First-principles data

Within r2SCAN+U+rVV10, FeAuI4 (I-4) is found to have an n-type DOS effective mass of 4.4 mₑ, a NC (300 K) of 2.3e+20 cm^-3, an energy difference from the first conduction band to the next with the same spin of 0.03 eV, a mh of 1.7 mₑ, a m*_DOS,h of 4.9 mₑ and an effective DOS Nv (T = 300 K) of 2.7e+20 cm^-3.
CrNiRbCl₆ (P312) was studied in r2SCAN+U+rVV10, where its n-type DOS effective mass equals 12 mₑ, its NC (300 K) equals 1.1e+21 cm^-3, its energy difference from the first conduction band to the next with the same spin equals 0.00 eV, its ΔE from CBM to opposite-spin CBM equals 1.20 eV, its mh equals 13 mₑ and its m*_DOS,h equals 12 mₑ.
Within r2SCAN meta-GGA, LaSeO₃Cl (Pnma) is found to have an n-type DOS effective mass of 13 mₑ, a NC (300 K) of 1.2e+21 cm^-3, an energy separation between the two lowest conduction bands of 0.00 eV, a mh of 12 mₑ, a m*_DOS,h of 18 mₑ and an effective DOS Nv (T = 300 K) of 1.9e+21 cm^-3.
Tl2HgMnCl6 (C2/m) was studied in r2SCAN+U+rVV10, where its n-type DOS effective mass equals 0.61 mₑ, its NC (300 K) equals 1.2e+19 cm^-3, its energy difference from the first conduction band to the next with the same spin equals 0.81 eV, its mh equals 0.73 mₑ, its m*_DOS,h equals 1.6 mₑ and its effective DOS Nv (T = 300 K) equals 5.2e+19 cm^-3.
C26H26F2O2Ti (C2) was studied in r2SCAN+rVV10, where its n-type DOS effective mass equals 16 mₑ, its NC (300 K) equals 1.7e+21 cm^-3, its energy separation between the two lowest conduction bands equals 0.82 eV, its mh equals 8.0 mₑ, its m*_DOS,h equals 5.6 mₑ and its effective DOS Nv (T = 300 K) equals 3.3e+20 cm^-3.
Sn₂Cs₃GeBr₉ (P3̄m1) was studied in r2SCAN+rVV10, where its n-type DOS effective mass equals 0.71 mₑ, its NC (300 K) equals 1.5e+19 cm^-3, its energy separation between the two lowest conduction bands equals 0.00 eV, its mh equals 0.056 mₑ, its m*_DOS,h equals 0.049 mₑ and its effective DOS Nv (T = 300 K) equals 2.7e+17 cm^-3.
Tb₂Te₄O₁₁ (C2/c) was studied in r2SCAN meta-GGA, where its n-type DOS effective mass equals 4.1 mₑ, its NC (300 K) equals 2e+20 cm^-3, its energy separation between the two lowest conduction bands equals 0.00 eV, its mh equals 2.3 mₑ, its m*_DOS,h equals 2.5 mₑ and its effective DOS Nv (T = 300 K) equals 1e+20 cm^-3.
YAlO3 (Imma) was studied in r2SCAN meta-GGA, where its n-type DOS effective mass equals 0.82 mₑ, its NC (300 K) equals 1.9e+19 cm^-3, its energy separation between the two lowest conduction bands equals 1.28 eV, its mh equals 1.6 mₑ, its m*_DOS,h equals 2.8 mₑ and its effective DOS Nv (T = 300 K) equals 1.1e+20 cm^-3.
Within r2SCAN meta-GGA, SnNiLuLi (F4̄3m) is found to have an n-type DOS effective mass of 4.2 mₑ, a NC (300 K) of 2.1e+20 cm^-3, an energy separation between the two lowest conduction bands of 1.18 eV, a mh of 0.30 mₑ, a m*_DOS,h of 1.7 mₑ and an effective DOS Nv (T = 300 K) of 5.4e+19 cm^-3.
ordered Ba₀.₅Sr₁.₅CaMoO₆ (R3m) was studied in r2SCAN meta-GGA, where its n-type DOS effective mass equals 2.7 mₑ, its NC (300 K) equals 1.1e+20 cm^-3, its energy separation between the two lowest conduction bands equals 0.38 eV, its mh equals 2.5 mₑ, its m*_DOS,h equals 5.4 mₑ and its effective DOS Nv (T = 300 K) equals 3.1e+20 cm^-3.
MnTmCsBr₆ (P312) was studied in r2SCAN+U+rVV10, where its n-type DOS effective mass equals 3.6 mₑ, its NC (300 K) equals 1.7e+20 cm^-3, its energy difference from the first conduction band to the next with the same spin equals 0.01 eV, its ΔE from CBM to opposite-spin CBM equals 0.02 eV, its mh equals 7.3 mₑ and its m*_DOS,h equals 6.7 mₑ.
OsMg₂BaH₈ (P4₂/mmc) was studied in r2SCAN meta-GGA, where its n-type DOS effective mass equals 0.77 mₑ, its NC (300 K) equals 1.7e+19 cm^-3, its energy separation between the two lowest conduction bands equals 0.25 eV, its mh equals 3.3 mₑ, its m*_DOS,h equals 5.3 mₑ and its effective DOS Nv (T = 300 K) equals 3.1e+20 cm^-3.
Ba₈P₄OF₂ (I4/mmm) was studied in r2SCAN+rVV10, where its n-type DOS effective mass equals 0.96 mₑ, its NC (300 K) equals 2.3e+19 cm^-3, its energy separation between the two lowest conduction bands equals 0.15 eV, its mh equals 0.59 mₑ, its m*_DOS,h equals 1.1 mₑ and its effective DOS Nv (T = 300 K) equals 3e+19 cm^-3.
ScNaBr₃ (P1̄) was studied in r2SCAN+rVV10, where its n-type DOS effective mass equals 7.9 mₑ, its NC (300 K) equals 5.5e+20 cm^-3, its energy difference from the first conduction band to the next with the same spin equals 0.00 eV, its mh equals 10 mₑ, its m*_DOS,h equals 6.1 mₑ and its effective DOS Nv (T = 300 K) equals 3.8e+20 cm^-3.
Within r2SCAN meta-GGA, Tl₃LiTe₂S₆ (C2/m) is found to have an n-type DOS effective mass of 0.20 mₑ, a NC (300 K) of 2.2e+18 cm^-3, an energy separation between the two lowest conduction bands of 0.73 eV, a mh of 0.38 mₑ, a m*_DOS,h of 0.38 mₑ and an effective DOS Nv (T = 300 K) of 5.9e+18 cm^-3.
Within r2SCAN meta-GGA, NpRhYO₆ (P3̄1c) is found to have an n-type DOS effective mass of 6.5 mₑ, a NC (300 K) of 4.2e+20 cm^-3, an energy difference from the first conduction band to the next with the same spin of 0.00 eV, a ΔE from CBM to opposite-spin CBM of 0.09 eV, a mh of 2.7 mₑ and a m*_DOS,h of 6.0 mₑ.